formula, space group, case, theory, result
K1 Sc1 Se2, R3m, -, DFT (PBEsol), volume 25 Å³ per atom
ilmenite cadmium metastannate, -, uniaxial strain ε = -1.5% along [112̄0], HSE06 hybrid DFT, volume 13 Å³ per atom
BaSrAgAuO4, P-1, -, r²SCAN+D4, highest zone-centre vibration of the computed cell 554.5 cm⁻¹; energy of mixing from Sr2AgAuO4 and Ba2AgAuO4 in the C2/m structure 2.599 meV/atom
Ga3 Hg3 I3 Se2 Te1, P31m, -, rVV10, volume 32 Å³ per atom
Al1 Ca1 Ga2 Zn1, I4̄m2, -, HISS, volume 19 Å³ per atom
In2GaAl3Se3S3, P31m, -, r²SCAN+D3(BJ), mean electron mass 0.53 electron masses
B4 Ga3 P7, R3m, -, DSH, calculated band gap 1.0 eV
KNaAl2Si2, P4mm, -, r2SCAN meta-GGA, lattice constant a 4.164 Å; lattice constant c 8.078 Å; density 2.042 g/cm³; mean distance to the nearest neighbour 2.781 Å